DFT results

MnAs (Pnma), (100) surface, 8.1 Å film | PBEsol | density of states within about 0.2 eV of the Fermi level 0.610 states/eV per atom | spin polarisation near the Fermi level -19.13 % | largest spin moment on one atom 3.078 μB
Pt2SiGe (010) surface (Pmc21), 18.3-Å-thick slab | PBE | density of states within about 0.2 eV of the Fermi level 0.412 states/eV per atom
VWSi4 (110) surface (C2/m), 5.9-Å-thick slab | PBE | density of states within about 0.2 eV of the Fermi level 0.677 states/eV per atom
Ni3Si (Pm-3m), (111) surface, 6.1 Å film | PBEsol | density of states within about 0.2 eV of the Fermi level 1.036 states/eV per atom